Simulation summary

Task: estimate the DFT-r2SCAN result for Ni4AuSn5 (space group P4/mmm, No. 123) (remark: doubtful: it includes the strain energy of another functional's geometry).
Answer: heat of formation 0.1 eV per atom

Q: What does DFT-PBEsol give for LaIrPd (space group Imma, No. 74)?
A: The heat of formation is -0.7 eV per atom.

Q: What does vdW-DF2 give for Rb2CsNbO4 (space group Aem2) (remark: doubtful: it includes the strain energy of another functional's geometry)?
A: The heat of formation is -2.5 eV per atom.

Q: What does DFT-PBEsol give for Cd3Hg2ZnTe6 (space group Cm)?
A: The heat of formation is -0.3 eV per atom.

Task: estimate the BEEF-vdW result for ScTaS4 (space group P2/m, No. 10).
Answer: heat of formation -1.4 eV per atom

Task: estimate the PET-MAD-S 1.6 (machine-learned potential) result for Ru6Al5Sn (space group Cmmm, No. 65).
Answer: heat of formation -0.6 eV per atom

Q: What does SevenNet-l3i5 (machine-learned potential) give for Y2NiZn (space group P4/mmm, No. 123)?
A: The heat of formation is -0.4 eV per atom.

Q: What does DFT-PBEsol give for CoNiGa2 (space group P4mm)?
A: The heat of formation is -0.4 eV per atom.

Q: What does DFT-HSE06 give for ZnSb2 (space group P-3m1, No. 164) (remark: doubtful: it includes the strain energy of another functional's geometry)?
A: The heat of formation is 0.1 eV per atom.

Task: estimate the DFT-r2SCAN result for Fe8Co3Pt2Ni3 (space group Amm2, No. 38) (remark: doubtful: it includes the strain energy of another functional's geometry).
Answer: heat of formation -0.1 eV per atom

Q: What does vdW-DF3-opt1 give for Sn4GePb3 (space group P3m1, No. 156) (remark: doubtful: it includes the strain energy of another functional's geometry)?
A: The heat of formation is 0.2 eV per atom.

Task: estimate the DFT-r2SCAN result for Li4RhAg3 (space group R-3m).
Answer: heat of formation -0.1 eV per atom

Q: What does PET-MAD-S 1.6 (machine-learned potential) give for Cd3ZnS4 (space group R-3m)?
A: The heat of formation is -0.7 eV per atom.

Q: What does SCAN give for BaPbTe2 (space group P4/mmm, No. 123)?
A: The heat of formation is -1.2 eV per atom.

Q: What does optB86b-vdW give for Nb6Ni7 (space group R-3m) (remark: doubtful: it includes the strain energy of another functional's geometry)?
A: The heat of formation is -0.2 eV per atom.

Q: What does OFR2 give for Ru3PtNiAl5 (space group P4mm, No. 99)?
A: The heat of formation is -0.8 eV per atom.